Calculated properties

Li hopping along Si²⁺-O-Si²⁺ at a Si(001)/SiO2 interface, model B (across 15: Si-O-Si 143°) with charge +1 was studied in hybrid DFT (HSE06), where its form. energy (ref. atom in c-Si and same-charge host) equals -2.81 eV, its reaction energy ΔE for the diffusion step equals -0.100 eV and its E_m equals 0.0200 eV.

silicon contacted by amorphous Ti0.33Si0.67 (sample 4) with B in place of Si at site 4 of plane 4 (4 neighboring Si atoms) was studied in HSE06+SOC, where its ΔE_seg (bulk reference) equals -0.14 eV and its electron Schottky barrier shift Δφ_Bn equals 1.01 eV.

Within LDA (Quantum ESPRESSO, on a learned potential's structure, mesh ang: 32), a Σ3 twist (110) grain boundary in Mo with S for its roomy atom is found to have an average segregation energy per defect of -0.71 eV and a grain boundary energy per unit area of 0.1 J/m^2.

Within the mean of r2SCAN and BEEF-vdW, O/Pt(111) after exposure to 1 L of O2 at 450 K (remark: a saddle wasn't confirmed) is found to have an adsorption energy E_ads of the final O adatoms of -1.08 eV and an average oxygen chemisorption energy of -1.08 eV.

Within HSE06+SOC, silicon contacted by amorphous Co0.50Si0.50 (sample 2) with As in place of Si at site 1 of plane 2 (4 neighboring Si atoms) is found to have a ΔE_seg (bulk reference) of -1.05 eV and an electron Schottky barrier shift Δφ_Bn of -0.430 eV.

Within DFT (r2SCAN), a Σ3(111) grain boundary in Mo with N for its roomy atom is found to have an average segregation energy per defect of -2.21 eV, a grain boundary energy per unit area of 0.0100 J/m^2 and an excess volume per unit grain boundary area of 0.401 Å.

Within HSE06 (VASP, on a learned potential's structure, mesh: 2), Si hopping along Al(for Si⁰)-Si³⁺-O at a Si(110)/SiO2 interface, model E (entry 54: Si-Si 2.30 Å, Si-O-Si 146°) is found to have an E_m of 3.58 eV.

Within DFT (r2SCAN), Ga-doped a-Ni0.50(Si,Ge)0.50/Si0.5Ge0.5 contact sample 1 (dopant on Si site 2, plane 2, coordination: 2 Ge + 2 Si) is found to have a ΔV on dopant incorporation of -0.703 Å^3, a residual energy E_res after removing the dopant of -0.0019 eV and an abs(ΔV) remaining after removal of the dopant of 0.53 Å^3.